formula & system & theory & remark & favoured charge state q at EF = E_VBM of β-Ga2O3 [e] & stable charge with the Fermi level at the CBM of β-Ga2O3 [e] \\
\hline
oxygen vacancy (V_O) in the vicinity of the β-Ga2O3(-201)/amorphous SiO2 interface & 0.4 Å into the amorphous SiO2 from interface 2, at a site bonded to 2 Ga + 1 Si & HISS & one site in one model; shallow levels aren't counted & 2 & 0.00 \\
H-decorated V_O near the interface between amorphous Al2O3 and the (-201) face of β-Ga2O3 & 6.0 Å into the β-Ga2O3 from interface 1 & HSE06 hybrid DFT & one site in one model; shallow levels aren't counted; the passivant doesn't stay bonded at the defect; its depth differs with its charge & 3 & 1 \\